1. monoclinic In3GaAl2P6 (Pm, no. 6): DFT-HSE06 theoretical widest gap near the Fermi level 2.202 eV, theoretical gap between filled and empty levels 2.202 eV